OH-functionalized amorphous SiO2 (4.1 groups/nm²), reaction O-H* + SiH2Me2 → O-SiHMe2* + H2 (first ligand exchange), 1.45 nm² cell; r²SCAN+rVV10 (remark: one patch of a glass that a learned potential made); length of the new Si-O bond in the product: 1.68 Å; length of the new H-O bond in the product: 0.98 Å